{"compound": "Br-covered Si(100) at 8.5 Br atoms/nm², starting from the clean p(2×2) buckled-dimer surface", "system": "surface unit cell of 1.18 nm²", "method": "r2SCAN+rVV10", "remark": "a rebuilt layer, which a real surface needn't reach; from a provisional projection", "mean ICOHP per Br-Si bond, added Br with 1 Si neighbors [eV]": -6.38, "mean ICOBI per Br–Si bond, added Br with 1 Si neighbors": 0.92}
{"compound": "(0001) surface of β-Si3N4 bearing 6.0 NH2 and 6.0 NH per nm², after 4.0 NH2 per nm² were replaced by Br", "system": "surface unit cell of 1.50 nm²", "method": "r2SCAN+rVV10", "remark": "from a provisional projection", "mean ICOHP per Br-Si bond, added Br with 1 Si neighbors [eV]": -6.34, "mean ICOBI per Br–Si bond, added Br with 1 Si neighbors": 0.83}
{"compound": "siloxane-bridged α-quartz SiO2(0001) with 7.0 HBr/nm² adsorbed on the bare surface", "system": "surface unit cell of 1.44 nm²", "method": "r2SCAN+rVV10", "remark": "a rebuilt layer, which a real surface needn't reach; from a provisional projection", "mean ICOHP per Br-Si bond, added Br with 1 Si neighbors [eV]": -6.99, "mean ICOBI per Br–Si bond, added Br with 1 Si neighbors": 0.89}